First-principles data

crystal  space group  case  theory  remark  result
initially bare α-quartz SiO2(0001), closed by siloxane bridges, after adsorbing 3.5 HF per nm²  -  1.44 nm² cell  r²SCAN+rVV10  a rebuilt layer, which a real surface needn't reach; from a provisional projection  mean ICOHP per F–Si bond, added F with 1 Si neighbours -8.84 eV; mean BO(F–Si) by ICOBI, added F bonded to 1 Si 0.65
low-density amorphous structure of InGaZnO4 at 5.24 grams per cubic centimetre  -  O atom (bonded to 2 In, 1 Ga and 1 Zn; 2.61 Å from the defect) at an O vacancy holding one H (charge -1; as H on metal; the missing O was bonded to 2 In and 2 Zn; nearest metals In at 1.7 Å, Zn at 1.8 Å, In at 2.1 Å, Zn at 2.3 Å and Ga at 3.4 Å)  DFT (r2SCAN)  not checked against measurements; a learned potential made the glass; it may ionize in a larger cell; metals trap two of the electrons, and in HSE06 such forms are almost never as stable as charge +1; without the cell's charged background, about 0.2 eV higher per unit of positive charge; with the core hole its sign may differ  O 1s binding energy shift in the initial-state approximation, relative to the O mean in the pristine film -0.25 eV; ΔEB(O 1s, initial state) with respect to the same site in the defect-free cell -0.34 eV
initially bare m-HfO2(-111) after substitution of 3.1 O/nm² by 2 Br per O removed  -  periodic surface cell, 1.31 nm² in area  HSE06//r²SCAN+rVV10  -  energy of the slab's highest occupied electronic state, with the vacuum level at zero -7.43 eV; LUMO energy of the slab with respect to the vacuum level -3.33 eV
bare Ru(0001)  -  ordered monolayer of the phosphonic acid C11H25O3P (R-PO(OH)2 → RPO3H* + ½ H2, R = undecyl), 3.97 molecules per nm², 1 per cell  optB88-vdW on rev-vdW-DF2 geometries  not checked against measurements; noisy by about 0.05 eV  surface work function prior to functionalisation 5.32 eV
molybdenum (Mo)  Im-3m, #229  lithium impurity atoms dissolved  optB86b-vdW on r²SCAN geometries  the same calculation in r2SCAN missed its lab check on differences between solutes  equilibrium activation energy for diffusion by the vacancy mechanism, relative to its most stable site 4.11 eV
rhodium aluminide (RhAl)  Pm-3m, #221  diffusion of interstitial F, at the highest-energy saddle point for 3D diffusion, F coordinated by 3 Al and 2 Rh  DFT (r2SCAN)  rough, from a coarse k-mesh  relaxation volume 14.8 Å^3
amorphous Si3N4 with 4.3×10¹⁴ cm⁻² NH2 and 4.3×10¹⁴ cm⁻² NH  -  reaction [C2H2N3]* + HfCl4 → Cl* + [C2H2N3]HfCl3 at a full inhibitor layer of 1,2,4-triazole (bound by triazole + NH2* → C2H2N3* + NH3; 3.4 per nm²), 1.16 nm² slab cell, gas phase at 10 Pa  transition-state theory on r²SCAN+rVV10  not checked against measurements; its edge-sharing tetrahedra may be unusually reactive; one patch of a glass that a learned potential made; the slab has a lower form; with estimated vibrations  log10 of the net turnover frequency in s⁻¹ at 150 °C, neglecting competing reactions -15.5; log10 of the net turnover frequency in s⁻¹ at 250 °C, neglecting competing reactions -10.1; log10 of the net turnover frequency in s⁻¹ at 350 °C, neglecting competing reactions -7.4
wolfram (W)  Im-3m, #229  F interstitial defect (F_i)  DFT (r2SCAN)  not checked against measurements  formation energy relative to the most stable F site 0.56 eV